LAK gives InGeAlTe<sub>3</sub> [P3m1, trigonal] (remark: doubtful: it relaxed to a cell whose proportions differ from the given one's by over 8%) a formation energy of -0.2 eV/atom.

HSE06 predicts that Cu<sub>3</sub>Al [Pmm2, orthorhombic] (remark: doubtful: it includes the strain energy of another functional's geometry) has a formation energy of -0.1 eV/atom. Experiment gives Cu3Al (phase not stated) a formation enthalpy of -16.8 kcal/mol, or -0.182 eV/atom (298 K).

r²SCAN predicts that GaB<sub>4</sub>P<sub>4</sub>Sb [Imm2, orthorhombic] has a formation energy of -0.2 eV/atom.

SCAN+rVV10 predicts that inverse perovskite Sc<sub>3</sub>AlC has a formation energy of -0.7 eV/atom.

PBEsol predicts that Hf<sub>2</sub>PtAu [Cmmm, orthorhombic] (remark: doubtful: it relaxed to a cell whose proportions differ from the given one's by over 8%) has a formation energy of -0.7 eV/atom.

optB88-vdW predicts that ZnTiN<sub>2</sub> [I-42d, tetragonal] (remark: doubtful: it includes the strain energy of another functional's geometry) has a formation energy of -1.0 eV/atom.

MS-PBEl predicts that Ga<sub>2</sub>O [P6<sub>3</sub>mc, hexagonal] has a formation energy of -0.7 eV/atom. When Ga2O (phase not stated) is measured, the formation enthalpy is -85 kcal/mol (298 K).

HSE06 predicts that MgPb<sub>4</sub>S<sub>5</sub> [R3m, rhombohedral] has a formation energy of -0.6 eV/atom.

r²SCAN gives Ti<sub>3</sub>NbAl<sub>4</sub> [C2/m, monoclinic] a formation energy of -0.4 eV/atom.

HSE06 gives CuSnSbTe [R3m] a formation energy of -0.1 eV/atom.

RPA@r2SCAN predicts that ZrAuAg [I4mm, tetragonal] has a formation energy of -0.3 eV/atom.

r²SCAN predicts that Ga<sub>2</sub>AlAsTe<sub>3</sub> [Cm, monoclinic] has a formation energy of -0.4 eV/atom.

LDA predicts that Mo<sub>2</sub>Ru<sub>3</sub>Al<sub>2</sub>Rh [Amm2, orthorhombic] (remark: doubtful: it includes the strain energy of another functional's geometry) has a formation energy of -0.2 eV/atom.

r2SCAN+SOC predicts that Mg<sub>6</sub>Pd<sub>2</sub>Zn [P-3m1, trigonal] has a formation energy of -0.4 eV/atom.

HSE06 gives NiPtPb<sub>2</sub> [P-3m1, trigonal] a formation energy of -0.2 eV/atom.

AM05 predicts that TiNiIrSn [I-4m2, tetragonal] has a formation energy of -0.5 eV/atom.

MACE-MPA-0 (machine-learned potential) gives Zr4Cu [I4/mmm] a formation energy of -0.1 eV/atom.

r2SCAN+rVV10 predicts that D1a MoNi<sub>4</sub> has a formation energy of 0.0 eV/atom.

SevenNet-l3i5 (machine-learned potential) predicts that ordered Sn<sub>0.8</sub>Ge<sub>0.2</sub>Te [I4, tetragonal] has a formation energy of -0.3 eV/atom.

MS-B86bl predicts that LuInV<sub>2</sub>O<sub>8</sub> [I-4m2, tetragonal] has a formation energy of -2.4 eV/atom.

r2SCAN+D3(BJ)-ATM gives ordered Ba<sub>2</sub>AuAs<sub>0.5</sub>P<sub>0.5</sub> [P2/m, monoclinic] a formation energy of -1.1 eV/atom.

PBEsol gives RbNaLi2Se2 [P4mm] a formation energy of -1.2 eV/atom.

PBEsol gives Al<sub>3</sub>Zn<sub>2</sub>Sn [P4/mmm, tetragonal] a formation energy of 0.1 eV/atom.

WC gives Zr<sub>3</sub>Nb<sub>3</sub>Ir<sub>2</sub> [R32, rhombohedral] (remark: doubtful: it includes the strain energy of another functional's geometry) a formation energy of -0.4 eV/atom.